Computed values

When the reaction PH3(g) → PH2* + H* (dissociative adsorption) at the two atoms of one dimer (bare Si and bare Si) on clean strained-Si (001) surface (2×1, +3.0% in-plane strain) (cell cross-section 2.51 nm² parallel to the surface) is calculated with r2SCAN+rVV10, the change in activation energy on including ZPE, with the adsorbed state as the initial state is -0.10 eV, the ZPE correction to the apparent activation barrier, measured from the separated reactants is 0.00 eV, the ZPE shift of the initial-state adsorption energy (before reaction) is 0.10 eV and the ZPE contribution to the overall reaction energy, from the separated reactants to the product is 0.06 eV.
We ran r2SCAN+rVV10 on the etch step (*O)3SiF + HCl(g) → (*O)2SiClF + *OH (HCl breaking the Si-O back bond) on hydroxylated α-cristobalite SiO2(101) surface with a single-silanol density of 4.9 OH/nm² (simulation cell with a 1.63 nm² cross-section parallel to the surface) and found that its ZPE(TS) − ZPE(adsorbed state) is 0.04 eV, its zero-point vibrational energy correction to the TS energy, with separated reactants as the zero of energy is 0.09 eV, its zero-point energy change upon adsorption prior to reaction is 0.06 eV and its ZPE(product) − ZPE(separated reactants) is 0.13 eV.